Computed values

crystal; space group; method; result
Al5Ga4Zn; Pmmm; r2SCAN; "C44 17.5 GPa; C55 16.3 GPa; C66 11.4 GPa"
CuK2N6O12Pb; Fmmm; r2SCAN; "C11 74.0 GPa; C12 23.8 GPa; C13 14.4 GPa; C22 72.5 GPa; C23 14.5 GPa; C33 61.9 GPa"
C2GeSeTi4; P-6m2; r2SCAN; "C11 310 GPa; C12 91.0 GPa; C13 91.2 GPa; C33 326 GPa; C44 133 GPa"
FeLiO9P3; P2_12_12_1; r2SCAN+U; "C11 148 GPa; C12 58.6 GPa; C13 52.3 GPa; C22 135 GPa; C23 32.2 GPa; C33 131 GPa"
C17H12BrNO; P-1; r2SCAN+rVV10; "C44 3.4 GPa; C55 8.0 GPa; C66 9.0 GPa; C14 0.6 GPa; C15 1.0 GPa; C16 0.1 GPa"
Fe9Nb2Sc; R-3m; r2SCAN; "C11 293 GPa; C12 96.9 GPa; C13 89.7 GPa; C33 291 GPa; C44 80.0 GPa; C14 11.2 GPa"
Mn5PdS8; F-43m; r2SCAN; "C11 90.1 GPa; C12 70.3 GPa; C44 35.3 GPa"
GaIrMnO6; C2/c; r2SCAN+U; "C44 87.8 GPa; C55 92.3 GPa; C66 89.0 GPa; C15 61.7 GPa; C25 16.8 GPa; C35 45.4 GPa"
Au3Ca2PdZn4; P-4m2; r2SCAN; "C11 85.1 GPa; C12 72.6 GPa; C13 83.3 GPa; C33 126 GPa; C44 23.8 GPa; C66 25.4 GPa"
B4CrY; Pbam; r2SCAN; "C44 211 GPa; C55 209 GPa; C66 235 GPa"
Cl5O4Re2; P1; r2SCAN+rVV10; "C45 -1.4 GPa; C46 -2.0 GPa; C56 0.4 GPa"
Bi2SnTe4; R-3m; r2SCAN+rVV10; "C11 73.3 GPa; C12 18.1 GPa; C13 20.3 GPa; C33 36.2 GPa; C44 25.2 GPa; C14 12.8 GPa"
CrFLaO4; C2/m; r2SCAN; "C11 83.9 GPa; C12 22.7 GPa; C13 43.7 GPa; C22 142 GPa; C23 25.9 GPa; C33 108 GPa"
NiSn2F6; P-3; r2SCAN+U+rVV10; "C11 86.0 GPa; C12 30.7 GPa; C13 12.2 GPa; C33 37.8 GPa; C44 13.5 GPa; C14 1.4 GPa"
Ca2CrO6Ru; C2/m; r2SCAN+U; C46 -23.0 GPa
BaNbTeO6; P-31c; r2SCAN; "C11 189 GPa; C12 124 GPa; C13 42.1 GPa; C33 85.1 GPa; C44 28.0 GPa; C15 13.1 GPa"
AgRhTe4; P2/m; r2SCAN+rVV10; "C44 22.8 GPa; C55 26.2 GPa; C66 29.4 GPa; C15 -1.5 GPa; C25 18.0 GPa; C35 -1.8 GPa"
AuGa3Sr; Cmcm; r2SCAN; "C11 94.4 GPa; C12 63.9 GPa; C13 50.7 GPa; C22 104 GPa; C23 47.3 GPa; C33 96.8 GPa"
B9CsH14; P-1; r2SCAN; "C45 -0.5 GPa; C46 -0.7 GPa; C56 -0.7 GPa"
MnRhTaTi; P4mm; r2SCAN; "C11 303 GPa; C12 153 GPa; C13 200 GPa; C33 312 GPa; C44 81.3 GPa; C66 78.1 GPa"
GaInNi4Zr2; P-3m1; r2SCAN; "C11 253 GPa; C12 122 GPa; C13 107 GPa; C33 233 GPa; C44 55.6 GPa; C14 -1.2 GPa"
allabogdanite (Fe2P); Pnma; r2SCAN; "C44 110 GPa; C55 112 GPa; C66 104 GPa"
CH3CeO7S; P43; r2SCAN+U; "C11 76.8 GPa; C12 3.0 GPa; C13 20.1 GPa; C33 78.3 GPa; C44 24.6 GPa; C66 11.5 GPa"
ScMnRu; Imma; r2SCAN; "C11 165 GPa; C12 95.8 GPa; C13 107 GPa; C22 224 GPa; C23 114 GPa; C33 177 GPa"